Calculated properties

- cubic AlP (F-43m, No. 216), non-dissociated screw dislocation, Burgers vector 1/2⟨110⟩, line along ⟨110⟩, core structure: glide set, reconstructed with a double period, dipole array with cores 19 Å apart: HSE06 on r2SCAN geometries (remark: this method missed its lab check) HOMO position above bulk Ev, bulk bandgap 2.28 eV 0.34 eV, lowest unoccupied level relative to the bulk VBM (bulk band gap 2.28 eV) 2.20 eV
- gas-phase dissociative electron attachment e⁻ + SnH2(iPr) → SnH2⁻ + iPr: r2SCAN-D4//ωB97X-D3(BJ) (remark: not checked against measurements) reaction threshold energy from thermochemistry at 0 K -0.01 eV
- zinc-blende InAs (F-43m), Ir on In's site, in the growth that favours it most, with chemical potentials relative to the elements of -0.56 eV for Ir and -0.17 eV for In: r2SCAN+rVV10 with HSE06 band edges (remark: not checked against measurements) formation energy at the VBM for charge state +2 2.20 eV, formation energy at the VBM for charge state +1 2.32 eV, formation energy for EF in the middle of the band gap 2.54 eV
- α-cristobalite SiO2(101) with a surface NH2 density of 4.9 nm⁻², band of the antisymmetric C-H stretch of CH3 bonded to N (the lower in wavenumber of 2 such; 3 modes per cell) at the reacting site after the step N-H* + Hf(NEtMe)4 → N-Hf(NEtMe)3* + HNEtMe, 1.6 nm² cell: DFT-PBEsol (remark: such values missed their lab check in r2SCAN+rVV10; one of several forms of this termination; the product may have lower forms) harmonic vibrational frequency (intensity-weighted average) 2894 cm-1
- fluorinated wurtzite ZnO (10-10) surface with an F coverage of 11.9 nm⁻², ligand transfer F* + TiCl4 → Cl* + TiFCl3, which hands Cl to a top Zn atom (originally bonded to 4 F and 1 O; already with 1 Cl in place of as many F), 1.34 nm² cell: RPBE//r2SCAN+rVV10 (remark: not checked against measurements; the surface is metastable, as it has a lower form) adsorption energy of the unreacted molecule (negative = exothermic) 0.97 eV, reaction energy from the separated reactants to the separated products -0.55 eV, energy of the adsorbed products relative to the separated reactants, before desorption -0.08 eV, reaction energy of the product desorption step -0.46 eV
- gaseous bis(N,N'-diisopropylacetamidinato)magnesium (Mg(iPr-amd)2), Mg atom (bonded to 4 N), isolated molecule: r2SCAN ΔSCF on r2SCAN+rVV10 geometries (remark: its lab check passed, but lacked some of these elements; its calibration, in a metal, may not carry over) vacuum-referenced Mg 2p3/2 core-level binding energy calibrated against one experimental peak 54.84 eV
- an O vacancy with added N near the interface of amorphous Al2O3 on amorphous InGa3Zn2O8, 0.3 Å into the amorphous InGa3Zn2O8 from interface 1: DFT-HSE06 (remark: one site in one model; the glass itself may hold the carrier; this method missed its lab check) Et − Ev (0/-1), a-InGa3Zn2O8 2.44 eV
- Cu3Al (Pmmn), Cl on Cu's site, the 2b Cu site, with the a axis shorter than b: LAK + defect scattering theory (remark: not checked against measurements) Δρ0,avg/c in the dilute limit 15.5 μΩ cm per at.%
- aqueous silicon–hydrogen bond oxidation in the SiH(GeH3)2–H cluster model of SiGe with H2O2 as the oxidant, 3 further explicit waters, etchant at 1 mol/L, multistep oxidation: ωB97M-V/SMD//B3LYP-D4 (remark: this method missed its lab check) electronic energy of the reactant complex relative to the isolated reactants -23.9 kJ mol⁻¹, electronic energy of the first saddle point (Si–O bond making with 2 H transfers) relative to the separated-reactant asymptote 56.6 kJ mol⁻¹, E_elec rel. to isolated reactants (INT, adduct) 56.2 kJ mol⁻¹, electronic energy of the second transition state relative to the separated reactants (H-O forms, Si-H breaks and O-O breaks) 99.9 kJ/mol, electronic energy of the product complex relative to the isolated reactants -448.1 kJ mol⁻¹
- pristine Ru(0001), Cl atom (bonded to 3 Ru of the surface) of adsorbed atomic Cl, coverage 0.99 per nm²: r2SCAN+rVV10 shortest Cl–Ru bond length to the surface 2.47 Å, longest Cl–Ru bond length to the surface 2.48 Å, height above the topmost non-hydrogen atom of the adsorbate-free surface 1.9 Å
- β-Ga2O3 (C2/m, No. 12), In_Ga, octahedral Ga site, neutral, averaged over directions: HSE06 (partly with r2SCAN force constants) + T-matrix and Boltzmann transport (remark: the same calculation in r2SCAN missed its lab check) phonon thermal conductivity at 300 K and a defect density of 1 × 10¹⁷ cm⁻³ 16.2 W m-1 K-1, lattice thermal conductivity at 300 K for a defect concentration of 1 × 10¹⁸ cm⁻³ 16.2 W m-1 K-1, phonon contribution to the thermal conductivity at 300 K with 1 × 10¹⁹ defects per cm³ 16.1 W m-1 K-1, lattice thermal conductivity (LTC) with 1 × 10^20 defects/cm^3 at T = 300 K 15.0 W m-1 K-1, lattice thermal conductivity κL (300 K, 1e21 defects/cm³) 10.9 W m-1 K-1
- OH-terminated m-ZrO2(-111) (4.5 bridging OH nm⁻²), surface Zr atom (bonded to 7 O; 1.5 Å below the adsorbate-free surface's top heavy atom) beside reacted benzotriazole (split into C6H4N3 (on Zr) and H (on O)), coverage 0.75 per nm²: r2SCAN ΔSCF on r2SCAN+rVV10 geometries (remark: its lab check passed, but had no case like this; its calibration, in a metal, may not carry over; other products may be lower; less sure for a transition metal in a compound) binding energy Eb of the zirconium 3d5/2 level with respect to the vacuum level of the surface without adsorbates (calibrated to one measured line) 185.87 eV
- bare Mo(110) surface, reaction Mo(C6H6)2 → C12H11Mo* + H* (by C-H scission) at a full inhibitor layer of bis(dimethylamino)dimethylsilane (bound by SiMe2(NMe2)2 → SiC6H17N2* + ½ H2; 2.0 per nm²), less one molecule per cell,, 1.54 nm² cell, gas at 10 Pa: transition-state theory on rev-vdW-DF2//r2SCAN+rVV10 (remark: not checked against measurements; a structure isn't fully relaxed; an unconfirmed saddle; its electronic state is in doubt; the inhibitors move aside, over an unknown barrier; with estimated vibrations) log10 of the reactive sticking coefficient at 250 °C 0.0
- F migration toward the Si-terminated (110) face of Mo3Si from below, 1.5 F atoms/nm², from its most stable site up to 2.15 Å deep to that on the surface: rev-vdW-DF2 (remark: not checked against measurements; the saddle leads to a state with a displaced host atom) ZPE-uncorrected overall barrier 0.14 eV, barrier zero-point correction ΔZPE -0.03 eV, pre-exponential factor at 300 °C 8.6e+12 s⁻¹
- pristine TiN (100) facet, Cl atom (bonded to Ta, and to Ti of the surface; one of 4 alike) of intact adsorbed TaCl5, coverage 0.86 per nm²: PBEsol ΔSCF on r2SCAN+rVV10 geometries (remark: not checked against measurements) Cl 2p3/2 binding energy shift relative to Cl bonded to Ta in gas-phase TaCl5 (2.32 Å from its heavy neighbor), with the adsorbate-free surface's work function added -3.39 eV
- amorphous TiO2 with 4.1 OH/nm², tricarbonyl(2,3-dimethylbutadiene)ruthenium adsorbed, 1.46 nm² cell, gas at 10 Pa: transition-state theory on HSE06-D3(BJ)//r2SCAN+rVV10 (remark: not checked against measurements; one patch of a glass that a learned potential made) log10 θeq of the intact molecule at 250 °C, neglecting reactions -3.6
- an isolated pair of neutral Tc and La atoms, lowest electronic state found, relative to the separate atoms: scalar-relativistic ωB97M-V (remark: not checked against measurements) potential energy of interaction with the atoms 0.35 Å apart 8977.1 eV, potential energy of interaction with the atoms 0.4 Å apart 6193.7 eV, potential energy of interaction with the atoms 0.45 Å apart 4461.1 eV, potential energy of interaction with the atoms 0.5 Å apart 3296.7 eV, potential energy of interaction with the atoms 0.6 Å apart 1860.2 eV, potential energy of interaction with the atoms 0.7 Å apart 1070.5 eV
- hexagonal AlCTi2 (P6_3/mmc, No. 194), hydrogen hopping between interstitial positions, no tunneling, in the slowest direction, along [001]: RPBE + harmonic transition-state theory on rescaled r2SCAN geometries and vibrations (remark: not checked against measurements) log₁₀[D(100 °C)/(m² s⁻¹)] -30.7, log₁₀[D(400 °C)/(m² s⁻¹)] -19.2, log₁₀[D(800 °C)/(m² s⁻¹)] -14.0, activation energy for diffusion from the Arrhenius slope at 400 °C 1.89 eV, base-10 logarithm of the Arrhenius prefactor for diffusion in m²/s at 400 °C -5.1
- prereactive complex in the gas-phase abstraction reaction of AlH(CH3)2 with NH2 forming AlH(CH2)(CH3) and NH3, doublet: ωB97X-D3(BJ) total spin population on the atoms of the first reactant 0.50
- interstitial O atom in a symmetric Mo(110)/amorphous Al2O3/Mo(110) structure, 2.1 Å from the electrode's outer plane at interface 1, 8.9×10¹³ per cm²: DFT-r2SCAN (remark: one site in one model; only its sign was checked against measurements) electron injection barrier shift (positive = EWF increase) -0.05 eV
- Se on the Mo sublattice in 2D Janus MoSSe (2H, free-standing monolayer): DFT-HSE06 (remark: such values missed their lab check) (0/+1) level relative to the valence band maximum 0.31 eV, donor ionization energy (0/+1) 1.79 eV, position of the +1/0 defect transition level relative to E_vac -5.75 eV, acceptor ionization energy (-1/0) 1.37 eV, (-1/0) level's depth below the conduction band minimum 0.73 eV, position of the 0/-1 defect transition level relative to E_vac -4.69 eV
- a-HfO2 on a-SiO2, Hf atom (bonded to 5 O at 1.94 to 2.24 Å and 1 Si at 2.86 Å; 2.0 Å from the defect's centre; 1.2 Å into the amorphous HfO2 from the interface) at an O vacancy (charge 0; 0.3 Å into the amorphous HfO2 from the interface) in a stack: HSE06 ΔSCF (remark: atoms' shifts narrowly missed their lab check; one small model of the interface; the frozen core made Hf's shifts 21% too large in test molecules) hafnium 4f binding energy minus its average over the interior of the amorphous HfO2 lacking the defect -0.35 eV
- oxidation of the germanium model compound Ge(GeH3)(OH)2–GeH3 at its Ge–Ge bond with AcOOH in water, 3 further explicit waters, etchant at 1 mol/L, multistep oxidation: LC-ωPBE-D3(BJ)/SMD//B3LYP-D4 (remark: this method missed its lab check) ΔG of the reactant complex vs. separated reactants (25 °C) 14.9 kJ mol⁻¹, ΔG_TS1 vs. isolated reactants (Ge–O bond making plus 2 H transfers, T = 25 °C) 74.2 kJ mol⁻¹, Gibbs free energy of the intermediate (adduct) relative to the separated reactants at 25 °C 71.8 kJ mol⁻¹, relative free energy ΔG of transition state 2 (Ge–O formation with rupture of Ge–Ge and O–O) at 25 °C with the separated reactants taken as zero 136.3 kJ mol⁻¹, ΔG of the product complex vs. separated reactants (25 °C) -369.3 kJ mol⁻¹
- diamond-cubic Ge (Fd-3m) with 3.12% of its atoms replaced by P (1.4×10²¹ cm⁻³), periodic array of neutral dopants, at the undoped r2SCAN lattice, no spin-orbit coupling, conduction band edge taken at L: TASK on r2SCAN geometries (remark: not checked against measurements; the sampled k-points may miss some valleys) Fermi energy measured from the bottom of the conduction band in the dopant-free host with as many added electrons and a uniform neutralizing background 0.553 eV
- unsupported 6-cation-layer HfO2 (001) slab cleaved from the monoclinic P21/c phase, with 2 NH3 taken up on each face per 26 Å² cell: r2SCAN+rVV10 (remark: not checked against measurements) percent change in the distance between cation planes 1 and 2 with respect to the bulk (counting inward from each surface and averaging the two) 0.6 %, percent change in the distance between cation planes 2 and 3 with respect to the bulk (counting inward from each surface and averaging the two) -0.1 %, percent change in the distance between cation planes 3 and 4 with respect to the bulk (counting inward from each surface and averaging the two) 0.1 %
- CN_ads on rhodium (211): rev-vdW-DF2 (remark: this method missed its lab check) E_form (ref. CH4(g), NH3(g), H2(g)) 1.18 eV
- pristine W(110), ordered monolayer of the alkyne C6H10 (R-C≡CH → RCC* + ½ H2, R = butyl), 4.72 molecules per nm², 1 per cell: rev-vdW-DF2 tail gauche bond count 0 per cell, mean molecule–substrate bond count 6 per molecule, mean d(C_mol–W_surf) 2.23 Å
- the gas-phase abstraction PtCl2(CO)2 + SiH3 → PtCl(CO)2 + SiH3Cl: ωB97X-D3(BJ) Hirshfeld atomic charge of platinum in product 1 0.23 e, r_Si–Cl (new bond in product 2) 2.05 Å, BO_Mayer(Si–Cl) of the new bond in product 2 1.13, Si Hirshfeld charge (product 2) 0.34 e
- clean Ge(001)-(2×1) surface, reaction AsH3(g) → AsH2* + H* (dissociative adsorption; AsH2 goes to the Ga atom and H to the Ge atom) at the two atoms of one dimer (bare Ge and bare Ga), 2.56 nm² cell: r2SCAN+rVV10 (remark: this method missed its lab check on barriers; a higher saddle may lie on the way; the adsorbed state is at another site) activation energy from the adsorbed state 0.79 eV
- cubic CSi (F-43m, No. 216), coherent (111) twin boundary, a rotation twin, under 3% compressive strain along the plane's normal, counting the work against that constant stress, repeated every 34 Å: HSE06 on r2SCAN geometries (remark: not checked against measurements; a shift away from the gap comes only from the repetition; not converged with the faults' spacing) calculated band gap reduction -0.063 eV, valence band maximum relative to that of the perfect crystal 0.004 eV, E_CBM − E_CBM(perfect crystal) 0.066 eV
- polar orthorhombic (Pca21) ZrO2 with Ti on 3.12% of the cation sites, stress-free, one quasi-random Zr31TiO64 cell, lowest unconstrained path found for polarization reversal in 32 formula units: HSE06 on r2SCAN+rVV10 geometries (remark: not checked against measurements; its saddle is one of uniform reversal) switching barrier Eb 33.1 meV per formula unit
- O vacancy with added H near the interface of orthorhombic Hf0.5Zr0.5O2(100) on amorphous SiO2, 0.7 Å into the orthorhombic Hf0.5Zr0.5O2 from interface 1: DFT-HSE06 (remark: one site in one model; not checked against measurements) binding energy of H relative to a free H atom (positive if bound), charge state +1 before and after binding 3.61 eV, binding energy of H relative to a free H atom (positive if bound), charge state 0 before and after binding 3.24 eV, binding energy (positive if bound) relative to a free H atom (Fermi level at the CBM of orthorhombic Hf0.5Zr0.5O2) 3.24 eV